First-principles data

CuCo [#123]; TPSS (remark: doubtful: it includes the strain energy of another functional's geometry); ΔH_mix from the Fm-3m end members Cu and Co: 153.8 meV/atom